Simulation summary

formula & space group & system & method & result & lab value \\
\hline
trigonal Mo$_4$Ti$_5$ & P$\bar{3}$m1 & - & PET-OMat-S (machine-learned potential) & shear modulus (Hill average) 23.00 GPa; Young's modulus (Hill average) 65.63 GPa; elastic constant C11 182.0 GPa; elastic constant C12 133.7 GPa; elastic constant C13 128.2 GPa; elastic constant C33 194.4 GPa & - \\
ThSeF2 & Pmmn & - & SevenNet-l3i5 (machine-learned potential) & energy of formation -3.22 eV per atom & - \\
trigonal Al$_5$GaP$_5$As & P3m1 & -1.2% (0001) biaxial strain & HSE06 & volume 20.5 Å³ per atom & - \\
Na2O & P42/mnm & - & RPA@r2SCAN & energy of formation -1.38 eV per atom & Na2O (Fm-3m): formation enthalpy -414.22 kJ/mol, or -1.431 eV/atom (298.15 K) \\